With PBE0-D3(BJ)//ωB97X-D3(BJ), we obtain for the gas-phase bond fission of Nb(O)H2 yielding NbH2 + O (remark: not checked against measurements) a 0 K bond dissociation energy of 7.54 eV. With RPBE ΔSCF on r²SCAN+rVV10 geometries, we obtain for a C atom (bonded to 2 F and C, and to Si of the surface) of intact adsorbed hexafluorobutadiene on pristine C54 TiSi2(001) (adsorbate coverage of 0.64 per nm²) (remark: its lab check passed, but had no case like this; the thin slab distorts; the surface is metastable, as it has a lower form; at best metastable, as a reacted form is lower) a C 1s core-level binding energy (CLBE, Fermi-level reference, aligned to one measured peak) of 288.11 eV.